| Compound | Case | Theory | Remark | Formation energy from the neutral site as built (charge 0) [eV] |
|---|---|---|---|---|
| regular Si atom (as a self-trapping site) near the interface of HfO2/SiO2 on Si(110) | 1.6 Å into the amorphous SiO2 from interface 3, the second interface of SiO2 with HfO2, at a site bonded to 4 O, Fermi level at the VBM of Si | r²SCAN | one site in one model; not checked against measurements | 0.00 |